First-principles data

According to WC, the SiGe(100) surface (Ama2, orthorhombic) (9.8 Å film with H-terminated surfaces) has an electron affinity of 3.39 eV.
In the lab, GaSe (phase not stated) shows an electron affinity of 3.35 eV. According to rev-vdW-DF2, a 2D form of δ-gallium selenide (P63mc, hexagonal) (3L) has an electron affinity of 4.41 eV.
At the PBEsol level, the PbSiC2(11-20) surface (R3m, rhombohedral) (thickness t = 6.8 Å) shows an electron affinity of 3.60 eV.
According to vdW-DF-C09, a 2D form of TiZrHf2S8 (P2/m, monoclinic) (2L) has an electron affinity of 5.57 eV.
At the WC level, a 2D form of MoSeTe (R3m, rhombohedral) (1 layer thick) (remark: doubtful) shows an electron affinity of 3.47 eV.
Experimentally, Cs2O (R-3m) has an electron affinity of 0.6 eV. According to r²SCAN, the (11-20) surface of anti-CdCl2-type Cs2O (R-3m) (18.6 Å film) has an electron affinity of 0.99 eV.
According to PBE+D3(BJ), a 2D form of Ga2TeS (remark: doubtful) has an electron affinity of 4.38 eV.
Measurements on SnS (Pnma) find an electron affinity of 3.65 eV (single crystal, 300 K, XPS and IPES). According to MS2, the α-tin monosulfide(110) surface (thickness t = 7.6 Å) has an electron affinity of 4.11 eV.
According to r²SCAN, the N-melilite La2Si3N4O3(100) surface (thickness t = 7.8 Å) has an electron affinity of 1.86 eV.
At the PBE+D3(BJ) level, a 2D form of skippenite (Bi2Se2Te) (R-3m, rhombohedral) (1 layer thick) shows an electron affinity of 4.70 eV.
According to vdW-DF, a 2D form of WMo3S4Se4 (R3m, rhombohedral) (2L) (remark: doubtful) has an electron affinity of 3.82 eV.
According to rSCAN, a sheet of Sb2STe2 (remark: doubtful) has an electron affinity of 4.95 eV.